First-principles data

compound; symmetry; functional; result
Al11Mg3; Immm, No. 71; r2SCAN meta-GGA; "ε_2 at 0.5 eV excluding the intraband (Drude) term 166; ε_2 at 0.75 eV excluding the intraband (Drude) term 96; ε_2 at 1 eV excluding the intraband (Drude) term 68; ε_2 at 1.25 eV excluding the intraband (Drude) term 59; ε_2 at 1.5 eV excluding the intraband (Drude) term 50; ε_2 at 2 eV excluding the intraband (Drude) term 31"
SbAsP2; R3m, No. 160; r2SCAN+rVV10; "ε_2 at 3 eV excluding the intraband (Drude) term 23; ε_2 at 5 eV excluding the intraband (Drude) term 9.5"
Au2AgPt; Cm, No. 8; r2SCAN meta-GGA; "ε_2 at 3 eV excluding the intraband (Drude) term 10; ε_2 at 5 eV excluding the intraband (Drude) term 5.3"
TaZrCeN3; P21/m, No. 11; r2SCAN meta-GGA; "ε_2 at 0.5 eV excluding the intraband (Drude) term 46; ε_2 at 0.75 eV excluding the intraband (Drude) term 40; ε_2 at 1 eV excluding the intraband (Drude) term 33; ε_2 at 1.25 eV excluding the intraband (Drude) term 23; ε_2 at 1.5 eV excluding the intraband (Drude) term 19; ε_2 at 2 eV excluding the intraband (Drude) term 13"
Na2CoTe2F; P-3m1; r2SCAN meta-GGA; "ε_2 at 3 eV excluding the intraband (Drude) term 4.4; ε_2 at 5 eV excluding the intraband (Drude) term 7.1"
Sc5MgP6; C2/m; r2SCAN meta-GGA; "ε_2 at 0.5 eV excluding the intraband (Drude) term 9.4; ε_2 at 0.75 eV excluding the intraband (Drude) term 22; ε_2 at 1 eV excluding the intraband (Drude) term 5.2; ε_2 at 1.25 eV excluding the intraband (Drude) term 12; ε_2 at 1.5 eV excluding the intraband (Drude) term 14; ε_2 at 2 eV excluding the intraband (Drude) term 11"
antiperovskite La3InN; Pm-3m; r2SCAN+rVV10; "ε_2 at 3 eV excluding the intraband (Drude) term 7.0; ε_2 at 5 eV excluding the intraband (Drude) term 9.2"
Ga3PtY3Ge2; P-62m, No. 189; r2SCAN meta-GGA; "ε_2 at 3 eV excluding the intraband (Drude) term 17; ε_2 at 5 eV excluding the intraband (Drude) term 9.0"